Simulation summary

Co2FeSi6 [P-3m1] by SevenNet-l3i5 (machine-learned potential) -> frequency of the lowest Γ-point optical mode (negative values denote imaginary frequencies) 58.59 1/cm
Sn3Ge3Si2 [P3m1] by PET-OMat-S (machine-learned potential) -> frequency of the lowest Γ-point optical mode (negative values denote imaginary frequencies) 29.43 1/cm